Formula, Symmetry, Case, Functional, Remark, Result
CoNiGeSi, Pmm2, -, r²SCAN, -, lattice constant a 2.984 Å; lattice constant b 3.357 Å; lattice constant c 4.747 Å; density 7.626 g/cm³; mean distance to the nearest neighbour 2.349 Å; shortest distance between two atoms 2.330 Å
Ti2PBr, P-6m2, biaxially strained by +2% in the ordered crystal's own (0001) plane, WC, -, density of states within about 0.4 eV of the Fermi level 0.882 states/eV per atom
BiSbTe3, Cm, "freestanding sheet, 2-layer", PBE+D3(BJ), -, electron affinity 4.4 eV
In2GeSiO7, Cm, "neutral O vacancy (site 4 of 5), 33-atom cell, from the pure elements", MACE-MPA-0 (machine-learned potential), -, formation energy 5.2 eV
Ge2SiN4, Pm, -, HSE06@PBE, -, theoretical widest gap near the Fermi level 4.458 eV; theoretical gap between filled and empty levels 4.458 eV
ordered Ga0.25Al0.75, -, "(100)-oriented slab, slab thickness ca. 13 Å, Miller indices {211} in the underlying cubic lattice, Ge substitution at the outermost Ga positions", PBE, -, mean distance to the nearest neighbour 2.800 Å; height between the outermost atoms 12.11 Å; distance from a replaced site to the nearest atom of the rest of the film 2.746 Å
ordered HfS0.5Se0.75Te0.75, P3m1, "Bi_Se center (site 1 of 3), 1 of 9 replaced", PBE+D3(BJ), -, density of states within about 0.4 eV of the Fermi level 0.292 states/eV per atom
PtCoO2 delafossite(11-20) surface, -, thickness t = 5.7 Å, PBE, -, mean distance to the nearest neighbour 1.897 Å; distance between the film's outermost nuclei 4.258 Å; shortest distance between two atoms 1.859 Å
BiF3(010) surface, Pnma, thickness t = 10.8 Å, PBEsol, -, electron affinity 3.7 eV
MnCoO3, R-3, -, PBE, not the ground state, density of states within about 0.4 eV of the Fermi level 0.553 states/eV per atom; spin polarisation near the Fermi level -58.30 %; largest spin moment on one atom 2.824 μB
ordered Si2.5Ge0.5N4, R-3m, -, PBE, -, volume 9 Å³ per atom
Ba3Al2Si2(010) surface, Immm, thickness t = 10.2 Å, PBE, -, mean distance to the nearest neighbour 2.882 Å; distance between the film's outermost nuclei 8.365 Å; shortest distance between two atoms 2.512 Å
Bi2GeO5, Cmc21, "Sb_Ge center, 1 of 4 replaced", PBEsol, -, net spin moment of the cell 1 μB; largest spin moment on one atom 0.188 μB
Cd2Mn3Te5, Cm, "Sb_Te center (site 4 of 5), 1 of 15 replaced", PBEsol, not the ground state, theoretical gap between filled and empty levels 0.000 eV
ordered Pt2Ge0.5Si0.5, Cmmm, "Sb_Ge center, 1 of 4 replaced", PBE, -, density of states within about 0.4 eV of the Fermi level 0.276 states/eV per atom
HfZrO4, P21/m, "(010) surface, 3.6 Å film", LDA, doubtful: it includes the strain energy of another functional's geometry, surface energy 1.2 J/m²
PbSnSSe(11-20) surface, R3m, thickness t = 4.2 Å, PBEsol, -, surface energy 0.2 J/m²
3C-SiC(110) surface, -, 9.3 Å film with H-terminated surfaces, PBE+D3(BJ), -, ionization energy 5.1 eV
ordered In0.5Ga0.5P, P3m1, "P_In^× center, relative to the pure elements, supercell of 36 atoms", PET-OMat-S+D3(BJ) (machine-learned potential), -, formation energy 1.6 eV
Sc2FeCoO6, R3, -, HSE06, -, magnetic moment 0.5 μB per atom
BaSr2Sn3O9, P-3m1, -, r²SCAN, doubtful: the cell and its end members may not have kept one structure, energy of mixing from BaSnO3 and SrSnO3 in the Pm-3m structure 1.519 meV/atom
ordered Sc0.375In0.125Ga0.5N, P1, -, PBE, doubtful, hole mass (harmonic mean over directions) 1.834 m_e
211 MAX phase Ti2AlC, -, "P_C center, 1 of 8 replaced", PBEsol, -, density of states within about 0.4 eV of the Fermi level 0.429 states/eV per atom
GaSb, I-4m2, -, RPBE+D3, -, density of states within about 0.2 eV of the Fermi level 0.397 states/eV per atom; mean Fermi velocity 12.03 10⁵ m/s